DFT results

cattiite (Mg₃(PO₄)₂·22H₂O)
functional: r²SCAN+rVV10
hole effective mass at 2° from the a axis: 26 m_e

SrLaMnN4 [P21/m]
functional: r2SCAN
effective mass of holes in the b direction: 2.9 m_e
hole effective mass at 17 degrees from the direction perpendicular to the bc plane: 3.8 m_e
mh at 17° to [001]: 5.5 m_e

Cs₃PaSn₂S₆ [C2/m, No. 12]
functional: r²SCAN+rVV10
hole effective mass at 2° from the a axis: 0.58 m_e
effective mass of holes in the b direction: 0.65 m_e
mh at 2° to the (001) plane normal: 28 m_e

C₁₀H₅FN₂ [P1̄, No. 2]
functional: r²SCAN+rVV10
effective mass of holes at an angle of 20° to [101]: 1.7 m_e
hole effective mass at 2° from the b axis: 3.7 m_e
effective mass of holes at an angle of 17° to [101̄]: 10 m_e

Sr₄Bi₆Se₁₃ [P2₁/m, No. 11]
functional: r²SCAN+rVV10
effective mass of holes in the b direction: 0.21 m_e
m*h,a: 0.30 m_e
effective hole mass along the crystallographic c axis: 3.6 m_e

Mg₆Sn₂Ge [P3̄m1, No. 164]
functional: r2SCAN
hole effective mass mh* in the (001) plane: 0.22 m_e
effective hole mass along the crystallographic c axis: 0.91 m_e

C₁₈H₁₈N₈Pd [P1̄, No. 2]
functional: r²SCAN+rVV10
hole effective mass at 6 degrees from the direction perpendicular to the bc plane: 4.6 m_e
effective mass of holes at an angle of 16° to [011]: 23 m_e
effective mass of holes at an angle of 9° to [011̄]: 48 m_e

ZnNi₂WO₆ [R3, No. 146]
functional: r²SCAN+U
hole effective mass mh* in the (001) plane: 2.6 m_e

Ba₄PdTaO₈ [Cmmm, No. 65]
functional: r2SCAN
effective hole mass along the crystallographic c axis: 0.62 m_e
m*h,a: 0.64 m_e

HgCoPu₂O₈ [Cmmm, No. 65]
functional: r²SCAN+U
m*h,a: 3.8 m_e
effective hole mass along the crystallographic c axis: 4.0 m_e

Na₈Sb₂Se [Immm, No. 71]
functional: r²SCAN+rVV10
m*h,a: 0.30 m_e
effective mass of holes in the b direction: 1.6 m_e
effective hole mass along the crystallographic c axis: 7.6 m_e

K₂Co₂PdO₆ [C2/m, No. 12]
functional: r²SCAN+U
effective mass of holes in the b direction: 3.2 m_e
m*h,a: 3.2 m_e
mh* (⊥ ab plane): 4.7 m_e

C₃H₅CuIN₃S [P2₁/c, No. 14]
functional: r²SCAN+rVV10
hole effective mass at 5° from the a axis: 13 m_e
mh at 5° to the (001) plane normal: 43 m_e

Sn₂(PO₄)Cl (stannous chlorophosphate) [Ama2, No. 40]
functional: r2SCAN
effective mass of holes in the b direction: 0.48 m_e
effective hole mass along the crystallographic c axis: 0.84 m_e
m*h,a: 1.2 m_e

Cs2Rb3NpO6 [C2/m]
functional: r2SCAN
effective mass of holes in the b direction: 2.6 m_e
hole effective mass at 16 degrees from the direction perpendicular to the bc plane: 2.9 m_e
mh at 16° to [001]: 6.2 m_e

H₉Si₃N [P1̄, No. 2]
functional: r²SCAN+rVV10
effective mass of holes at an angle of 14° to [11̄0]: 1.5 m_e
mh at 15° to [001]: 2.4 m_e
hole effective mass at 18 degrees from the direction perpendicular to the bc plane: 6.0 m_e

HgV₂(P₂O₇)₂ [P1̄, No. 2]
functional: r²SCAN+U
hole effective mass at 4° from the a axis: 9.3 m_e

Tl₃PrSm₂Se₆ [C2/m, No. 12]
functional: r²SCAN+rVV10
mh* (⊥ ab plane): 0.18 m_e
m*h,a: 0.39 m_e
effective mass of holes in the b direction: 0.39 m_e

CsTbS2 [R-3m]
functional: r²SCAN+rVV10
hole effective mass mh* in the (001) plane: 0.67 m_e
effective hole mass along the crystallographic c axis: 4.6 m_e

ordered W₀.₇₅Mo₀.₂₅Te₁.₅Se₀.₅ [P6̄m2, No. 187]
functional: r²SCAN+rVV10
hole effective mass mh* in the (001) plane: 0.54 m_e
effective hole mass along the crystallographic c axis: 13 m_e

Na2AgYBr6 [R3]
functional: r²SCAN+rVV10
hole effective mass mh* in the (001) plane: 4.5 m_e
effective hole mass along the crystallographic c axis: 3.5 m_e

K₃Ca₂OsO₆ [C2/m, No. 12]
functional: r2SCAN
m*h,a: 2.9 m_e

Rb₂CuCoCl₆ [C2/m, No. 12]
functional: r²SCAN+U
hole effective mass perpendicular to the bc plane: 0.49 m_e
effective hole mass along the crystallographic c axis: 2.2 m_e
effective mass of holes in the b direction: 2.4 m_e

Rb₃AcBi₂S₆ [C2/m, No. 12]
functional: r²SCAN+rVV10
hole effective mass at 3° from the a axis: 1.6 m_e
effective mass of holes in the b direction: 1.8 m_e
mh at 3° to the (001) plane normal: 32 m_e

Ba2LaInS5 [Cmc21]
functional: r²SCAN+rVV10
effective mass of holes in the b direction: 0.61 m_e
m*h,a: 4.6 m_e
effective hole mass along the crystallographic c axis: 6.6 m_e

Ca₂AcCuS₄ [Cmcm, No. 63]
functional: r2SCAN
effective hole mass along the crystallographic c axis: 0.63 m_e
m*h,a: 2.0 m_e
effective mass of holes in the b direction: 4.0 m_e

K₂Cu₂MnBr₆ [C2/m, No. 12]
functional: r²SCAN+U+rVV10
effective mass of holes in the b direction: 1.1 m_e
hole effective mass at 7° from the a axis: 3.7 m_e
mh at 7° to the (001) plane normal: 34 m_e

Cs₂BaPu₃O₁₂ [P1̄, No. 2]
functional: r2SCAN
effective mass of holes at an angle of 11° to [11̄0]: 7.9 m_e
effective mass of holes at an angle of 16° to [111̄]: 30 m_e

maricite-type sodium iron(II) phosphate
functional: r²SCAN+U
effective hole mass along the crystallographic c axis: 28 m_e

HAsTeO5 [P21/c]
functional: r²SCAN+rVV10
effective mass of holes in the b direction: 2.8 m_e
mh* (⊥ ab plane): 11 m_e
m*h,a: 26 m_e

SrPbTe2 [P4/mmm]
functional: r²SCAN+rVV10
hole effective mass mh* in the (001) plane: 0.21 m_e
effective hole mass along the crystallographic c axis: 0.38 m_e

C₁₁H₁₂O₅N₂ [P1, No. 1]
functional: r²SCAN+rVV10
mh at 9° to the (001) plane normal: 6.0 m_e
hole effective mass at 6° from the b axis: 12 m_e
hole effective mass at 6 degrees from the direction perpendicular to the bc plane: 17 m_e